Computed values

Compound, Symmetry, Functional, Formation energy per atom [eV per atom]
MgAuO2, Cmmm, MS0, -1.50